{"compound": "InAlPAs", "space_group": "P3m1, no. 156", "system": "under +1.5% shear between [1-100] and [0001]", "method": "r2SCAN", "wavenumber of the lowest-lying optical phonon at the Brillouin zone centre (negative if imaginary) [cm⁻¹]": 44.29, "ε∞ (isotropic average)": 8.890, "polarization-averaged long-wavelength refractive index": 2.982}
{"compound": "WMoS3Te", "space_group": "P3m1, no. 156", "method": "rVV10", "heat of formation [eV/atom]": -0.65}
{"compound": "ZrNbGa", "space_group": "I4/mmm, no. 139", "method": "PBEsol", "cell volume per atom [Å³/atom]": 18.4}
{"compound": "CaWO4", "space_group": "I41/a", "system": "+0.75% shear strain between [001] and [110]", "method": "DD-r²SCANH", "remark": "doubtful: the cell may not be fully relaxed", "calculated smallest valence-to-conduction band gap at the same k-point [eV]": 7.022}
{"compound": "TaTiWMo", "space_group": "P4mm, no. 99", "method": "r²SCAN+SOC", "cell volume per atom [Å³/atom]": 16.3}
{"compound": "HfSnS4", "space_group": "I-4", "method": "PET-OMat-S (machine-learned potential)", "remark": "without LO-TO splitting", "ω_max(Γ) [cm⁻¹]": 375}
{"compound": "TaPt2", "space_group": "Immm, no. 71", "method": "PET-OMat-S (machine-learned potential)", "wavenumber of the lowest-lying optical phonon at the Brillouin zone centre (negative if imaginary) [cm⁻¹]": 99.58}
{"compound": "MgCdZnS3", "space_group": "R3m, no. 160", "system": "+1% [11-20] uniaxial strain", "method": "r2SCAN", "cell volume per atom [Å³/atom]": 22.6}
{"compound": "Ta2PtAl3", "space_group": "R-3m, no. 166", "system": "constrained to the Ta2CoAl3 lattice", "method": "HSE06", "density of electronic states g(E) within roughly 0.2 eV on either side of the Fermi level [states/eV per atom]": 0.271}
{"compound": "RbKCsRhH6", "space_group": "P3m1, no. 156", "method": "r2SCAN", "electron effective mass m* [m_0]": 0.63}
{"compound": "ZrWSn2Se6S2", "space_group": "C2/m, no. 12", "method": "r²SCAN+D3(BJ)-ATM", "calculated E_gap [eV]": 0.00}
{"compound": "In5GaAs3Sb3", "space_group": "P3m1, no. 156", "method": "BEEF-vdW", "remark": "doubtful: it includes the strain energy of another functional's geometry", "heat of formation [eV/atom]": -0.12}
{"compound": "FeInF6", "space_group": "R-3, no. 148", "method": "r2SCAN", "remark": "not the ground state; doubtful: two programs disagree under PBEsol", "unit-cell parameter a [Å]": 5.189, "average of the 6 shortest interatomic distances from the In site [Å]": 2.079}
{"compound": "K2SrTa2O7", "space_group": "I4/mmm", "system": "at 12 GPa", "method": "PBEsol", "wavenumber of the lowest-lying optical phonon at the Brillouin zone centre (negative if imaginary) [cm⁻¹]": 69.70, "ε∞ (isotropic average)": 4.277, "polarization-averaged long-wavelength refractive index": 2.068, "double refraction (ne − no)": -0.106}
{"compound": "gamma-MoC", "space_group": "P-6m2, no. 187", "system": "biaxial ε∥ = -2%, (0001) plane", "method": "PBEsol", "wavenumber of the lowest-lying optical phonon at the Brillouin zone centre (negative if imaginary) [cm⁻¹]": 564.9}
{"compound": "ZrTeS4", "space_group": "P2/m, no. 10", "method": "PET-MAD-S 1.6+D3(BJ) (machine-learned potential)", "wavenumber of the lowest-lying optical phonon at the Brillouin zone centre (negative if imaginary) [cm⁻¹]": 38.04}